First-principles data

formula & symmetry & system & method & remark & result \\
\hline
PtCu2Al & P4/mmm & - & rVV10+SOC & - & density of states within about 0.4 eV of the Fermi energy 0.364 states/eV per atom \\
Co3NiCu8 & P-3m1 & - & GGA-PBEsol & - & density of states within about 0.4 eV of the Fermi energy 0.799 states/eV per atom; spin polarisation of the electronic states near the Fermi level -48.71 %; Voigt–Reuss–Hill shear modulus 76.57 GPa; VRH-averaged elastic modulus E 202.3 GPa; c11 331.2 GPa; c12 144.9 GPa \\
HfVPt2 & Imma & - & GGA-PBEsol & - & density of states within about 0.4 eV of the Fermi energy 0.756 states/eV per atom; maximum zone-centre phonon frequency ω_max of the modelled cell 250.7 cm^-1 \\
Mo2Sn2PtS10 & P-3m1 & - & rev-vdW-DF2 & - & density of states within about 0.4 eV of the Fermi energy 0.287 states/eV per atom; largest local magnetic moment (spin contribution) 0.000 μ_B \\
Co3Ir3Ni2Si4 & I-42m & - & r²SCAN & - & density of states within about 0.4 eV of the Fermi energy 0.788 states/eV per atom; maximum zone-centre phonon frequency ω_max of the modelled cell 419.6 cm^-1; energy relative to the composition-weighted average of Ir3NiSi2 and Co3NiSi2 in their P-4m2 forms 25.43 meV per atom \\
Ca2PtNiN & P4/mmm & - & r²SCAN & - & density of states within about 0.4 eV of the Fermi energy 0.360 states/eV per atom \\
VSi & P213 & - & LAK & - & density of states within about 0.4 eV of the Fermi energy 0.501 states/eV per atom \\
Cr3Si-type Nb3Rh & - & - & LDA & - & density of states within about 0.4 eV of the Fermi energy 0.914 states/eV per atom \\
NbNiB4 & Cmmm & - & HISS & - & density of states within about 0.4 eV of the Fermi energy 0.242 states/eV per atom \\
PdC2 & Pa-3 & on the lattice of PdN2 & SCAN & - & density of states within about 0.4 eV of the Fermi energy 0.323 states/eV per atom \\
Sn2Ge4Si3C3 & Cm & - & PBEsol+D3 & - & density of states within about 0.4 eV of the Fermi energy 0.176 states/eV per atom \\
Co4GaAl2Sn & Pmmm & - & LDA & - & density of states within about 0.4 eV of the Fermi energy 0.585 states/eV per atom; spin polarisation of the electronic states near the Fermi level 12.00 %; largest local magnetic moment (spin contribution) 0.609 μ_B \\
TiAg & P-6m2 & 3 + 3 superlattice & GGA-PBEsol & - & density of states within about 0.4 eV of the Fermi energy 0.862 states/eV per atom; intraband plasma frequency ω_p (isotropic average) 3.081 eV; intraband plasma frequency ω_p (E ∥ ab) 3.442 eV; intraband plasma energy for polarisation parallel to the c axis 2.185 eV; bulk resistivity × MFP, directional mean 18.43 10⁻¹⁶ Ω m²; basal-plane resistivity scaling figure of merit (ρ_0λ) 14.60 10⁻¹⁶ Ω m² \\
BaTeSe2 & P4mm & - & HSE12s & - & density of states within about 0.4 eV of the Fermi energy 0.128 states/eV per atom \\
TiCu2Pd & P4/mmm & - & PBEsol+SOC & - & density of states within about 0.4 eV of the Fermi energy 1.303 states/eV per atom; largest local magnetic moment (spin contribution) 0.637 μ_B; max. abs. orbital moment on a single atom 0.007 μ_B \\
TiSSe & Pmn21 & - & vdW-DF3-opt2 & - & density of states within about 0.4 eV of the Fermi energy 0.301 states/eV per atom \\
Ti3MoNi2 & P4/mmm & - & LDA & - & density of states within about 0.4 eV of the Fermi energy 1.102 states/eV per atom \\
Hf3Rh2Cu & P4/mmm & - & OFR2 & - & density of states within about 0.4 eV of the Fermi energy 0.741 states/eV per atom \\
Au2Ag8InSn & Cm & - & HSE06 & - & density of states within about 0.4 eV of the Fermi energy 0.237 states/eV per atom; energy relative to the composition-weighted average of AuAg4Sn and AuAg4In in their Amm2 forms 0.200 meV per atom \\
TiMo3Si2C6 & P3m1 & +0.75% uniaxial strain along [0001] & GGA-PBEsol & - & density of states within about 0.4 eV of the Fermi energy 0.426 states/eV per atom; E_strained − E_unstrained 0.708 meV per atom; axial stress under uniaxial loading (tensile positive) 2.315 GPa \\
NbPd2Pt & I4/mmm & - & BEEF-vdW & - & density of states within about 0.4 eV of the Fermi energy 0.555 states/eV per atom; energy relative to the composition-weighted average of NbPd3 and NbPt3 in their I4/mmm forms -13.37 meV per atom \\
NbN & Pm-3m & - & r2SCAN+SOC & - & density of states within about 0.4 eV of the Fermi energy 0.696 states/eV per atom \\
Ru3RhSn8 & P422 & +2% biaxial strain in the (100) plane & HSEsol+SOC & - & density of states within about 0.4 eV of the Fermi energy 0.403 states/eV per atom; E_strained − E_unstrained 11.98 meV per atom; average in-plane normal stress (+ tensile, − compressive) 4.901 GPa \\
LiMgZn3Al & R3m & - & r2SCAN+D3(BJ) & doubtful & density of states within about 0.4 eV of the Fermi energy 0.221 states/eV per atom \\
WNbS2Se2 & Cm & - & LAK & - & density of states within about 0.4 eV of the Fermi energy 0.381 states/eV per atom \\
Ca2Rh3Ni2B4 & Fmmm & - & r²SCAN & - & density of states within about 0.4 eV of the Fermi energy 0.287 states/eV per atom \\
ZrFe5 & F-43m & - & GGA-PBEsol & - & density of states within about 0.4 eV of the Fermi energy 0.931 states/eV per atom; spin polarisation of the electronic states near the Fermi level -26.54 %; Voigt–Reuss–Hill shear modulus 87.60 GPa; VRH-averaged elastic modulus E 226.6 GPa; c11 281.4 GPa; c12 133.4 GPa \\
TaZrN2 & P-62m & - & r²SCAN & - & density of states within about 0.4 eV of the Fermi energy 0.509 states/eV per atom \\
LaGd2Pb9 & P-3m1 & - & HSE06 & - & density of states within about 0.4 eV of the Fermi energy 0.544 states/eV per atom; spin polarisation of the electronic states near the Fermi level 3.71 %; largest local magnetic moment (spin contribution) 7.222 μ_B; energy relative to the composition-weighted average of GdPb3 and LaPb3 in their Pm-3m forms -0.680 meV per atom \\
RuPtAl2 & P4/mmm & - & r2SCAN+rVV10 & - & density of states within about 0.4 eV of the Fermi energy 0.170 states/eV per atom \\
TiGeTe4 & P21212 & - & LDA & - & density of states within about 0.4 eV of the Fermi energy 0.553 states/eV per atom; maximum zone-centre phonon frequency ω_max of the modelled cell 258.5 cm^-1 \\
Al6N4PAs & P3m1 & on the lattice of Ga6N4PAs & WC & - & density of states within about 0.4 eV of the Fermi energy 0.101 states/eV per atom \\